Calculated properties

binary-encounter-Bethe (BEB) theory on G0W0 levels//ωB97X-D3(BJ) predicts that gaseous ZrCl2(NH2) (name: amidodichlorozirconium) (remark: not checked against measurements) has a peak electron-impact TICS of 14.7 Å² and an incident electron energy at maximum ionization cross section of 68 eV.
binary-encounter-Bethe (BEB) theory on Hartree-Fock orbitals with an ωB97M-V threshold predicts that gaseous MgClI (name: chloroiodomagnesium) (remark: this method missed its lab check) has a peak electron-impact TICS of 11.3 Å².
binary-encounter-Bethe (BEB) theory on G0W0 levels//ωB97X-D3(BJ) predicts that gaseous Rh(Me-amd)(C2H4)2 (name: (N,N'-dimethylacetamidinato)bis(ethylene)rhodium) (remark: not checked against measurements) has a peak electron-impact TICS of 36.3 Å² and an incident electron energy at maximum ionization cross section of 72 eV.
binary-encounter-Bethe (BEB) theory on Hartree-Fock orbitals with an ωB97M-V threshold gives gaseous SbCl2(SMe) (name: dichloro(methanethiolato)antimony) (remark: this method missed its lab check) a peak electron-impact TICS of 16.7 Å².
binary-encounter-Bethe (BEB) theory on G0W0 levels//ωB97X-D3(BJ) predicts that gaseous Ru(C4H6)(CO)3 (name: (butadiene)tricarbonylruthenium) (remark: not checked against measurements) has a peak electron-impact TICS of 25.4 Å² and an incident electron energy at maximum ionization cross section of 80 eV.
binary-encounter-Bethe (BEB) theory on G0W0 levels//ωB97X-D3(BJ) gives gaseous Ge(OMe)4 (name: tetramethoxygermane) (remark: this method missed its lab check) a peak electron-impact TICS of 21.9 Å².
binary-encounter-Bethe (BEB) theory on G0W0 levels//ωB97X-D3(BJ) gives gaseous BMe2(PH3) (name: dimethyl(phosphine)boron) (remark: this method missed its lab check) a peak electron-impact TICS of 14.6 Å².
binary-encounter-Bethe (BEB) theory on Hartree-Fock orbitals with an ωB97M-V threshold gives gaseous BH2Me (name: methylborane) (remark: this method missed its lab check) a peak electron-impact TICS of 5.69 Å².
binary-encounter-Bethe (BEB) theory on G0W0 levels//ωB97X-D3(BJ) predicts that gaseous SiF2(NHMe) (name: difluoro(methylamido)silicon) (remark: this method missed its lab check) has a peak electron-impact TICS of 10.2 Å².
binary-encounter-Bethe (BEB) theory on G0W0 levels//ωB97X-D3(BJ) gives gaseous WSCl3 (name: trichlorosulfidotungsten) (remark: not checked against measurements) a peak electron-impact TICS of 18.9 Å² and an incident electron energy at maximum ionization cross section of 67 eV.
binary-encounter-Bethe (BEB) theory on G0W0 levels//ωB97X-D3(BJ) gives gaseous SnCl2(py) (name: dichloro(pyridine)tin) (remark: this method missed its lab check) a peak electron-impact TICS of 24.6 Å².
binary-encounter-Bethe (BEB) theory on G0W0 levels//ωB97X-D3(BJ) predicts that gaseous InMe2(dmae) (name: (2-dimethylaminoethoxo)dimethylindium) (remark: this method missed its lab check) has a peak electron-impact TICS of 26.9 Å².
binary-encounter-Bethe (BEB) theory on Hartree-Fock orbitals with an ωB97M-V threshold gives gaseous SeCl(NCO) (name: chloro(isocyanato)selenium) (remark: this method missed its lab check) a peak electron-impact TICS of 10.5 Å².
binary-encounter-Bethe (BEB) theory on G0W0 levels//ωB97X-D3(BJ) gives gaseous HfCp2Me2 (name: bis(cyclopentadienyl)dimethylhafnium) (remark: not checked against measurements) a peak electron-impact TICS of 36.4 Å² and an incident electron energy at maximum ionization cross section of 69 eV.
binary-encounter-Bethe (BEB) theory on G0W0 levels//ωB97X-D3(BJ) gives gaseous Mg(CF3)2 (name: bis(trifluoromethyl)magnesium) (remark: this method missed its lab check) a peak electron-impact TICS of 12.6 Å².
binary-encounter-Bethe (BEB) theory on G0W0 levels//ωB97X-D3(BJ) predicts that gaseous SiMe2Cl2 (name: dichlorodimethylsilane) (remark: this method missed its lab check) has a peak electron-impact TICS of 16.0 Å².
binary-encounter-Bethe (BEB) theory on G0W0 levels//ωB97X-D3(BJ) predicts that gaseous HfH3(SH) (name: trihydrido(sulfanyl)hafnium) (remark: not checked against measurements) has a peak electron-impact TICS of 10.5 Å² and an incident electron energy at maximum ionization cross section of 60 eV.
binary-encounter-Bethe (BEB) theory on G0W0 levels//ωB97X-D3(BJ) gives gaseous AsH(NH2) (name: amidohydridoarsenic) (remark: this method missed its lab check) a peak electron-impact TICS of 7.57 Å².
binary-encounter-Bethe (BEB) theory on G0W0 levels//ωB97X-D3(BJ) predicts that gaseous SiOF2 (name: difluorooxosilicon) (remark: this method missed its lab check) has a peak electron-impact TICS of 6.20 Å².
binary-encounter-Bethe (BEB) theory on G0W0 levels//ωB97X-D3(BJ) gives gaseous WFCl5 (name: pentachlorofluorotungsten) (remark: not checked against measurements) a peak electron-impact TICS of 22.3 Å² and an incident electron energy at maximum ionization cross section of 74 eV.
binary-encounter-Bethe (BEB) theory on Hartree-Fock orbitals with an ωB97M-V threshold predicts that gaseous SiEtF (name: ethylfluorosilicon) (remark: this method missed its lab check) has a peak electron-impact TICS of 9.48 Å².
binary-encounter-Bethe (BEB) theory on G0W0 levels//ωB97X-D3(BJ) predicts that gaseous OsF6 (name: osmium hexafluoride) (remark: not checked against measurements) has a peak electron-impact TICS of 11.4 Å² and an incident electron energy at maximum ionization cross section of 117 eV.
binary-encounter-Bethe (BEB) theory on Hartree-Fock orbitals with an ωB97M-V threshold gives gaseous Sn(OMe)3 (name: trimethoxotin) (remark: this method missed its lab check) a peak electron-impact TICS of 16.1 Å².
binary-encounter-Bethe (BEB) theory on G0W0 levels//ωB97X-D3(BJ) gives gaseous GeFI3 (name: fluorotriiodogermane) (remark: this method missed its lab check) a peak electron-impact TICS of 19.6 Å².